DFT results

Calculations on FeMn3 [I4/mmm] with r2SCAN (remark: doubtful) yield a calculated band gap of 0.00 eV.

Calculations on the (110) surface of InCoIrHf [F-43m] (slab thickness = 4.5 Å) with HSEsol yield a spin polarisation near the Fermi level of -4.24 % and a largest spin moment on one atom of 1.645 μB.

With SevenNet-l3i5 (machine-learned potential), we obtain for Ir5Cr [P-62m] an energy of formation of -0.17 eV per atom.

Calculations on a neutral missing phosphorus atom (v(P)) (site 1 of 4) in Ga5InP6 [R3] (supercell size: 24 atoms) with HSE06 yield a calculated widest gap near the Fermi level of 0.802 eV and a calculated gap between filled and empty levels of 0.000 eV.

Calculations on MnPt7Ge2 [I4/mmm] with MACE-MPA-0 (machine-learned potential) yield a volume of 16.2 Å³ per atom.

With PET-OMat-S (machine-learned potential), we obtain for a neutral missing palladium atom (v(Pd)) (next to 10 Pd and 2 Pt) in Pd7Pt2 [P-31m] (27-site supercell, μ_Pd at the Pd-rich limit) a defect formation energy of 1.08 eV.

Calculations on ZnNiCoTi [I-4m2] with r2SCAN yield a lattice constant a of 3.906 Å, a lattice constant c of 6.332 Å, a density of 7.938 g/cm³, a mean distance to the nearest neighbour of 2.514 Å and a mean distance from Ti to its 12 nearest neighbours of 2.597 Å.

Calculations on LaScNi2Ga2 [P-3m1] with HSE12s yield a calculated band gap of 0.00 eV.

With r2SCAN, we obtain for the neutral zinc self-interstitial (Zn(i)) in ZnLaF5 [C2/c] (28-atom supercell, referenced to the pure elements) a defect formation energy of 1.83 eV.

With optB88-vdW, we obtain for the (001) surface of CuTiHf [P4/nmm] (slab thickness = 10.6 Å) (remark: doubtful: it includes the strain energy of another functional's geometry) a surface energy of 2.64 J/m².

Calculations on tin on the gallium site (Sn(Ga)) in GaZr2Sb3 [P-4m2] (substitution level 1/4) with GAM yield a substitution energy of 0.63 eV.

With PET-OMAD-S (machine-learned potential), we obtain for BaRuZnP [P4/nmm] a lowest optical phonon at the zone centre (negative if imaginary) of 37.75 cm⁻¹.

With AK13, we obtain for a neutral missing fluorine atom (v(F)) in AgF [P63/mmc] (supercell size: 36 atoms) a calculated widest gap near the Fermi level of 0.812 eV and a calculated gap between filled and empty levels of 0.000 eV. In experiments on undoped AgF (Fm-3m), the band gap is 2.8 eV.

With PBEsol, we obtain for gallium on the aluminum site (Ga(Al)) (site 2 of 2) in Al3Ru6Nb2Ti [C2/m] (substitution level 1/6) a density of states within about 0.4 eV of the Fermi level of 0.479 states/eV per atom.

With SevenNet-l3i5 (machine-learned potential), we obtain for neutral cobalt on the nickel site (Co(Ni)) (14-fold site) in Ni2Co5Ge4 [P3m1] (33-atom supercell, referenced to the pure elements) a defect formation energy of 0.33 eV.

Calculations on the (10-10) surface of SnZrHf [P-62m] (slab thickness = 20.0 Å) with r2SCAN yield a density of states within about 0.2 eV of the Fermi level of 0.680 states/eV per atom.

With r2SCAN, we obtain for neutral gallium on the tin site (Ga(Sn)) (4-fold site) in Sn3GaCu4Sr2 [P-4m2] (30-atom supercell, referenced to the pure elements) (remark: doubtful) a defect formation energy of 0.06 eV.

Calculations on a freestanding sheet of 4Hb-TaS2 (thickness 1 layer) with HSE06+D3(BJ) yield a density of states within about 0.2 eV of the Fermi level of 0.400 states/eV per atom.

With HSE06, we obtain for Cu2Ni12PtAl [I4/mmm] a calculated band gap of 0.00 eV.

With PET-OMAD-S (machine-learned potential), we obtain for a neutral Ne interstitial in Pd2SnSe3 [P-3] (36-atom cell, from the pure elements) a defect formation energy of 2.08 eV.

Calculations on the (010) surface of AuCa2Ge2 [C2/m] (slab thickness = 8.9 Å) with r2SCAN yield a surface energy of 1.09 J/m².

With HISS, we obtain for the (110) surface of Mg4Sr [I4/m] (slab thickness = 15.2 Å) a work function of 3.73 eV.

Calculations on the (0001) surface of Co3Rh [P63/mmc] (slab thickness = 6.1 Å) with r2SCAN yield a work function of 4.92 eV.

With HISS, we obtain for the (110) surface of GaNbHf2 [P4/mmm] (slab thickness = 7.3 Å) (remark: doubtful: it includes the strain energy of another functional's geometry) a surface energy of 2.03 J/m².

With HSE06, we obtain for GaSrBa2 [P4/mmm] a density of states within about 0.4 eV of the Fermi level of 0.790 states/eV per atom.

Calculations on the (100) surface of Pt5Ti [Cmmm] (slab thickness = 7.7 Å) with HSE06 yield a density of states within about 0.2 eV of the Fermi level of 0.590 states/eV per atom.

Calculations on Hf6NO [R-3] with PBEsol yield a bulk modulus of 159 GPa.

Calculations on the (010) surface of CoZr2Si2 [C2/m] (slab thickness = 5.8 Å) with HSE12s yield a calculated band gap of 0.00 eV.

With PBEsol, we obtain for In3Ti3Sc [P63/m] an elastic constant C33 of 170.0 GPa, an elastic constant C44 of 13.81 GPa, a Poisson's ratio (Hill average) of 0.375, a longitudinal speed of sound in a polycrystal of 4.414 km/s, a transverse speed of sound in a polycrystal of 1.974 km/s and an elastic Debye temperature of 246.9 K.

Calculations on a neutral missing molybdenum atom (v(Mo)) in Mo2ZnMgN4 [P-3m1] (supercell size: 32 atoms) with LDA (remark: doubtful) yield a net spin moment of the cell of 0.124 μB and a largest spin moment on one atom of 0.025 μB.

Calculations on the (110) surface of SiN2 [Pa-3] (7.9 Å film) with HSE06 yield a mean distance to the nearest neighbour of 1.582 Å, a distance between the film's outermost nuclei of 7.803 Å and a shortest distance between two atoms of 1.436 Å.

Calculations on iron on the gallium site (Fe(Ga)) in wurtzite GaP (substitution level 1/18) with HLE16 yield a net spin moment of the cell of 5.002 μB and a largest spin moment on one atom of 3.558 μB.